First-principles data

We ran PET-OMat-S (machine-learned potential) on LaPd2Si3 (space group P6/mmm, #191) and found that its G_VRH is 36.01 GPa, its Young's modulus (Voigt–Reuss–Hill average) is 97.24 GPa, its elastic constant C11 is 153.5 GPa, its elastic constant C12 is 96.90 GPa, its elastic constant C13 is 65.73 GPa and its elastic constant C33 is 212.2 GPa. We ran PBEsol on Ti4NbN5 (space group R-3m, #166) ([0001] axis strained uniaxially by +0.8%) and found that its D(E) averaged from about 0.2 eV below to about 0.2 eV above EF is 0.424 states/eV per atom, its strain energy Es is 0.648 meV atom⁻¹ and its σ_uniaxial (tensile > 0) is 2.988 GPa. In experiments on unstrained ZrZn2 (cubic Laves, MgCu2 type, Fd-3m), the band gap is 0 eV (a metal, no gap). We ran PBEsol on C15 ZrZn2 (space group Fd-3m) (-3% uniaxial strain along [001]) and found that its calculated band-gap energy is 0.0 eV. We ran GFN1-xTB (tight binding) on NbW2ReS8 (space group Pmm2, #25) ([001] axis strained uniaxially by +0.8%) (remark: doubtful: it relaxed to a cell whose proportions differ from the given one's by over 8%) and found that its calculated band-gap energy is 0.6 eV. We ran PBE+D3 on Ba3N (space group P63/mcm) (-1% uniaxial strain along [0001]) and found that its volume is 44 Å³/atom. When Ba2SrTi3O9 (space group Pmm2, #25) is calculated with HSE06, the calculated direct band gap is 3.764 eV. We ran PET-OMat-S (machine-learned potential) on W7Ta (space group C2/m, #12) and found that its volume is 16 Å³/atom. When LiBiS2 (space group P4/mmm, #123) (ε_biax = +1.5% in the (001) plane) is calculated with CHGNet 0.3.0 (machine-learned potential), the strain energy Es is 3.206 meV atom⁻¹ and the mean in-plane normal stress in the tension-positive convention is 1.711 GPa. Experiment gives HfO2 (phase not stated) a formation enthalpy of -271.5 kcal/mol (298 K). When rutile hafnia (space group P42/mnm, #136) is calculated with SCAN (remark: doubtful: it includes the strain energy of another functional's geometry), the E_form is -3.9 eV/atom. When W2CAl (space group R-3m, #166) is calculated with PBEsol, the D(E) averaged from about 0.2 eV below to about 0.2 eV above EF is 0.713 states/eV per atom and the average Fermi velocity is 3.629 10⁵ m/s. When Mg2CdZn3O6 (space group P3m1, #156) (ε_biax = +1.2% in the (11-20) plane) is calculated with PBEsol, the strain perpendicular to the (11-20) plane is -0.947 %. We ran PET-OMAD-S (machine-learned potential) on SrAg2Si2 (space group I4/mmm, #139) (+2% (001) biaxial strain, out-of-plane dimension fixed) and found that its strain energy Es is 7.556 meV atom⁻¹ and its mean in-plane normal stress in the tension-positive convention is 3.002 GPa. We ran LDA on ScSbSeTe2 (space group C2/m) and found that its E_form is -0.8 eV/atom. When LiScZr2 (space group Pmm2, #25) (at p = 6 GPa) is calculated with LDA, the volume is 19 Å³/atom. When Y3GaN4 (space group P3m1, #156) (at p = 8 GPa) is calculated with PBE (remark: without LO-TO splitting), the highest-frequency Γ mode without LO–TO splitting is 639 cm⁻¹. We ran MACE-MPA-0 (machine-learned potential) on Hf2ZrSnO8 (space group R3m, #160) and found that its volume is 11 Å³/atom. When ordered HfGe0.5Sn0.5 (space group R3m, #160) is calculated with WC, the E_form is 0.0 eV/atom. When In2GaAs3 (space group P3m1) is calculated with PET-OMAD-S (machine-learned potential), the E_form is -0.2 eV/atom. As measured, Si (Fd-3m) has a band gap of 1.14 eV (undoped). When silicon-II ([110] axis strained uniaxially by +1.2%) is calculated with GFN1-xTB (tight binding), the calculated band-gap energy is 0.0 eV. We ran PBEsol on In4YSc3N8 (space group P3m1, #156) (ε_biax = -2% in the (11-20) plane) (remark: doubtful) and found that its hole effective mass mh* harmonically averaged over directions is 3.368 m_0. We ran PBEsol on NaLiSe2 (space group P-6m2) (remark: doubtful: the gap is so narrow that the bands may be inverted) and found that its effective mass of electrons is 0.19 m_0. When a 2D form of ordered Hf0.75Ti0.25Se2 (-0.5% in-plane uniaxial strain perpendicular to the shortest lattice vector) is calculated with PBE (remark: doubtful: the gap is so narrow that the bands may be inverted), the effective mass of electrons is 0.39 m_0. We ran PET-MAD-S 1.6 (machine-learned potential) on KSrZrNbO6 (space group P4/nmm) (+1.5% biaxial strain in the (001) plane) and found that its strain energy Es is 7.012 meV atom⁻¹ and its mean in-plane normal stress in the tension-positive convention is 5.378 GPa. We ran PET-OMat-S (machine-learned potential) on Co4HfZrSi4 (space group C2/m) and found that its E_form is -0.8 eV/atom.